amorphous SiO2 with a methylated surface, used as a model of SiOCH, having 2.8 Si-CH3 and 1.4 OH per square nanometer, reaction [C4H6O2]H* + RuO4 → [C4H6O2]ORuO2(OH)* at a full inhibitor layer of butanoic acid (bound by nPrCOOH + OH* → C4H7O2* + H2O; 0.7 per nm²), 1.45 nm² periodic slab, gas held at 10 Pa by transition-state theory on r2SCAN+rVV10 (remark: not checked against measurements; one patch of a glass that a learned potential made; the slab may have a lower form; with estimated vibrations) -> Arrhenius activation energy of the reaction from the adsorbed state (250 °C) 0.90 eV, log10 of the prefactor of the reaction from the adsorbed state in s⁻¹ (250 °C) 12.2, log10 of the rate constant of the reaction from the adsorbed state in s⁻¹ (250 °C) 3.5, log10 of the reverse rate constant in s⁻¹ (250 °C) -0.3, log10 of the forward rate per site in s⁻¹, ignoring the reverse reaction (250 °C) -4.3
bare Cu(111), reaction Hf(NMe2)4 → C8H23HfN4* + H* (by C-H scission; Hf(NMe2)4 = tetrakis(dimethylamido)hafnium) at a full inhibitor layer of 1,2,4-triazole (bound by triazole → C2H2N3* + ½ H2; 5.4 per nm²), 1.48 nm² cell, gas at 10 Pa by transition-state theory on rev-vdW-DF2//r2SCAN+rVV10 (remark: not checked against measurements; the inhibitors move aside, over an unknown barrier; with estimated vibrations) -> Arrhenius activation energy of the reaction from the adsorbed state (250 °C) 1.36 eV, log10 of the rate constant of the reaction from the adsorbed state in s⁻¹ (250 °C) 0.0, log10 of the reverse rate constant in s⁻¹ (250 °C) 0.0, log10 of the reaction probability per collision (250 °C) -6.2
Cu2O(100) with 5.6×10¹⁴ cm⁻² bridging OH (copper native oxide model), reaction Ru(tmm)(CO)3 → Ru(tmm)(CO)2* + CO (Ru(tmm)(CO)3 = tricarbonyl(trimethylenemethane)ruthenium) at a full inhibitor layer of bis(dimethylamino)dimethylsilane (bound by SiMe2(NMe2)2 + H* → SiC4H12N* + C2H7N; 1.4 per nm²), 1.43 nm² periodic slab, gas held at 10 Pa by transition-state theory on r2SCAN+rVV10 (remark: not checked against measurements; with estimated vibrations) -> Arrhenius activation energy of the reaction from the adsorbed state (250 °C) 1.61 eV, log10 of the prefactor of the reaction from the adsorbed state in s⁻¹ (250 °C) 12.3, log10 of the rate constant of the reaction from the adsorbed state in s⁻¹ (250 °C) -3.1, log10 of the reverse rate constant in s⁻¹ (250 °C) 9.8, Arrhenius activation energy of desorption of the gaseous product (250 °C) 0.29 eV, log10 of the prefactor of desorption of the gaseous product in s⁻¹ (250 °C) 15.8
amorphous Si2N2O with 1.7 NH2, 3.4 OH and 3.4 NH per nm², reaction O-H* + MoO2Cl2 → O-MoO2Cl* + HCl at a full inhibitor layer of (dimethylamino)trimethylsilane (bound by SiMe3(NMe2) + H* → SiC3H9* + C2H7N; 2.5 per nm²), less one molecule per cell,, 1.18 nm² cell, gas at 10 Pa by transition-state theory on rev-vdW-DF2//r2SCAN+rVV10 (remark: not checked against measurements; its edge-sharing tetrahedra may be unusually reactive; one patch of a glass that a learned potential made; the slab has a lower form; with estimated vibrations) -> Arrhenius activation energy of the reaction from the adsorbed state (400 °C) 0.43 eV, log10 of the rate constant of the reaction from the adsorbed state in s⁻¹ (400 °C) 10.0, log10 of the reaction probability per collision (400 °C) -2.4
bare TiN(100), reaction [C2F3O2]* + Ru(EtCp)2 → EtCp* + [C2F3O2]Ru(EtCp)* (Ru(EtCp)2 = bis(ethylcyclopentadienyl)ruthenium) at a full inhibitor layer of CF3COOH (bound by CF3COOH → C2O2F3* + ½ H2; 5.6 per nm²), less one molecule per cell,, 1.78 nm² cell, gas at 10 Pa by transition-state theory on rev-vdW-DF2//r2SCAN+rVV10 (remark: not checked against measurements; a lower path may exist; from a constrained structure, not a true saddle; with estimated vibrations) -> Arrhenius activation energy of the reaction from the adsorbed state (250 °C) 5.42 eV, log10 of the rate constant of the reaction from the adsorbed state in s⁻¹ (250 °C) -38.8, log10 of the reaction probability per collision (250 °C) -52.5
a-Si3N4 with an areal density of 4.3 per nm² for NH2 and 4.3 per nm² for NH, reaction N-H* + Ru(EtCp)(dmpd) → N-Ru(dmpd)* + EtCpH (Ru(EtCp)(dmpd) = (2,4-dimethylpentadienyl)(ethylcyclopentadienyl)ruthenium) at a full inhibitor layer of acetic acid (bound by AcOH + NH2* → C2H3O2* + NH3; 4.3 per nm²), less one molecule per cell,, 1.16 nm² periodic slab, gas held at 10 Pa by transition-state theory on optB88-vdW//r2SCAN+rVV10 (remark: not checked against measurements; a spectator ligand has slipped on or left its metal; its edge-sharing tetrahedra may be unusually reactive; one patch of a glass that a learned potential made; the slab has a lower form; with estimated vibrations) -> Arrhenius activation energy of the reaction from the adsorbed state (250 °C) 2.81 eV, log10 of the rate constant of the reaction from the adsorbed state in s⁻¹ (250 °C) -14.7, log10 of the reverse rate constant in s⁻¹ (250 °C) 8.6, log10 of the rate constant of desorption of the gaseous product in s⁻¹ (250 °C) 12.9, log10 of the reaction probability per collision (250 °C) -22.5
bare Ru(0001) surface, reaction Ru(PhEt)(Et-chd) → Ru(PhEt)* + Et-chd* (Ru(PhEt)(Et-chd) = (1-ethyl-1,4-cyclohexadiene)(ethylbenzene)ruthenium) at a full inhibitor layer of 3-hexyne (bound by hexyne → C6H9* + ½ H2; 3.2 per nm²), 1.57 nm² periodic slab, gas held at 10 Pa by transition-state theory on rev-vdW-DF2//r2SCAN+rVV10 (remark: not checked against measurements; a structure isn't fully relaxed; from a constrained structure, not a true saddle; its electronic state is in doubt; the inhibitors move aside, over an unknown barrier; with estimated vibrations) -> Arrhenius activation energy of the reaction from the adsorbed state (250 °C) 8.10 eV, log10 of the rate constant of the reaction from the adsorbed state in s⁻¹ (250 °C) -63.1, log10 of the reaction probability per collision (250 °C) -76.8
bare Mo(110) surface, reaction RuO4 → Ru* + O* + O* + O* + O*, 1.12 nm² periodic slab, gas held at 10 Pa by transition-state theory on r2SCAN+rVV10 (remark: this method missed its lab check on sticking probabilities) -> Arrhenius activation energy of the reaction from the adsorbed state (250 °C) 2.84 eV, log10 of the prefactor of the reaction from the adsorbed state in s⁻¹ (250 °C) 13.9, log10 of the rate constant of the reaction from the adsorbed state in s⁻¹ (250 °C) -13.4, log10 of the reverse rate constant in s⁻¹ (250 °C) -62.8, log10 of the reaction probability per collision (250 °C) 0.0